Calculated properties

a free-standing (001) film of 6 cation layers cut from polar orthorhombic (Pca21) ZrO2, polar axis c, 1×2 cell, with 2 × (OH⁻ added on the positive face and H⁺ added on the negative face), doped with 1 Be for Zr and 1 O vacancy per 53 Å² cell, dopants in the middle layers / r2SCAN+rVV10 (remark: not checked against measurements) / avg. effective CN of Be 3.0 / mean Be–ligand bond length 1.577 Å / mean Be Bader charge 1.73 e / minimum Be–oxygen vacancy separation 2.59 Å / bond-vector change averaged over bonds far from the dopants 0.10 Å